Computed values

Cs<sub>3</sub>SbAsI<sub>9</sub> (space group P3m1) | LAK | electron effective mass m* 0.27 m_0
InGaSe<sub>2</sub> (space group Cm), two-dimensional (2D) nanosheet, 3 layers | PBE+D3(BJ) | electron effective mass m* 0.14 m_0
Bi3SbS2Te4 (space group Cm) | PBEsol+D3(BJ) | electron effective mass m* 0.12 m_0
AlGa3SbAs3 (space group R3m) | r2SCAN | electron effective mass m* 0.06 m_0